DFT-PBE gives K2Ge2PSb (P3m1) a formation energy of -0.25 eV/atom.